Simulation summary

1. AlBN2 in R3m, under 6 GPa: PET-OMat-S (machine-learned potential) cell volume per atom 8.1 Å³ per atom
2. Cu4Sn in I4/m, +0.8% biaxial strain in the (001) plane: r²SCAN density of states within about 0.2 eV of the Fermi energy 0.243 states/eV per atom, strain energy 0.500 meV/atom, mean in-plane stress (negative in compression) 0.548 GPa
3. SnCa2Te3 in Immm, [010] axis strained uniaxially by +1%: HISS+SOC calculated Eg 1.56 eV
4. InNbTaC in P-6m2: PBEsol formation energy from the elements -0.50 eV atom⁻¹